Simulation summary

low-density amorphous structure of InGaZnO4 at 4.75 grams per cubic centimetre, O atom (neighbours Ga at 1.88 Å (which has 4 O), In at 2.04 Å (4 O), In at 2.19 Å (4 O); 3.09 Å from the defect) at an O vacancy (charge +2; the missing O was bonded to 1 In, 1 Ga and 1 Zn; nearest metals In at 2.4 Å, Zn at 2.5 Å, Ga at 3.0 Å, Ga at 3.4 Å and Zn at 3.8 Å) / r2SCAN meta-GGA (remark: not checked against measurements; a learned potential made the glass; includes a lasting rearrangement of the glass; without the cell's charged background, about 0.2 eV higher per unit of positive charge; with the core hole its sign may differ) / initial-state chemical shift of the O 1s binding energy from its mean in the defect-free film 0.64 eV / initial-state ΔBE(O 1s) vs. the same atom without the defect 0.55 eV